Within r2SCAN, Rh2KAs2 (#139) is found to have a highest phonon energy ħω_max of 35 meV.
VWMo2 (Fm-3m) was studied in PBEsol + spin-orbit coupling, where its highest phonon energy ħω_max equals 36 meV.
Within PBEsol on HSE06 bands, electrons in zinc-blende ZnSe (F-43m) is found to have a highest phonon energy ħω_max of 31 meV.
Zn3Ba (#59) was studied in r2SCAN, where its highest phonon energy ħω_max equals 26 meV.